Computed values

| formula | symmetry | case | functional | remark | result |
|---|---|---|---|---|---|
| hydroxylated m-ZrO₂(1̄11) surface (4.5 bridging OH/nm²) | - | reaction O-H* + HfCl4 → O-HfCl3* + HCl at a full inhibitor layer of trimethoxy(propyl)silane (bound by Si(nPr)(OMe)3 + H* → SiC5H13O2* + CH4O; 2.3 per nm²), less one molecule per cell,, 1.33 nm² cell, gas at 10 Pa | transition-state theory on HSE06-D3(BJ)//r2SCAN+rVV10 | not checked against measurements; with estimated vibrations | Arrhenius activation energy of desorption of the gaseous product (250 °C) 0.43 eV; log10 of the rate constant of desorption of the gaseous product in s⁻¹ (250 °C) 11.1 |
| homogeneous gas reaction PtCl₂(CO)₂ + SiH₃ → PtCl(CO)₂ + SiH₃Cl (abstraction route) | - | - | transition-state theory with Eckart tunneling on CCSD(T)//ωB97X-D3(BJ) | not checked against measurements; in ωB97M-V at 300 °C it's limited by collisions, so only an upper bound; overstated, as the saddle lies below the reactants; strong spin-orbit coupling is left out; its basis overbinds saddles with such heavy atoms, so the barrier is probably too low | log10 of the rate constant in cm³ molecule⁻¹ s⁻¹ (100 °C, high-pressure limit) -9.4; log10 of the rate constant in cm³ molecule⁻¹ s⁻¹ (200 °C, high-pressure limit) -9.4; log10 of the rate constant in cm³ molecule⁻¹ s⁻¹ (300 °C, high-pressure limit) -9.6; log10 of the rate constant in cm³ molecule⁻¹ s⁻¹ (400 °C, high-pressure limit) -10.0 |
| gaseous In(dmamp)3 | - | dmamp: 1-dimethylamino-2-methyl-2-propoxo | PBE0-D3(BJ) | - | shortest In-O distance (centre to ligand) 2.049 Å; longest In-O distance (centre to ligand) 2.078 Å; shortest In-N distance (centre to ligand) 2.448 Å; longest In-N distance (centre to ligand) 2.551 Å; intrinsic atomic orbital charge on the central In 1.13 e; Bader charge on the central In 1.87 e |
| wurtzite zinc oxide | No. 186 | Br_O center, with the pure elements as reservoirs | r2SCAN with HSE06 band edges | not converged with the cell's size; not checked against measurements | formation energy with Fermi level in mid gap 1.73 eV; most stable charge with Fermi level in mid gap 1 e |